Simulation summary

* Ba₂ReO₄ (0 0 1) (space group I4/mmm): r2SCAN ionisation energy 1.32 eV
* Hf3Ti4Fe16Sb (space group P-43m), (111) surface: r2SCAN surface energy γ 2.45 J/m^2
* Ba₂Fe₆O₁₁ (space group P-6): r2SCAN+U calculated VBM–CBM gap 3.13 eV
* Hf₂B₂Bi (space group P-6m2): r2SCAN net magnetic moment μ 0.00 Bohr magnetons per atom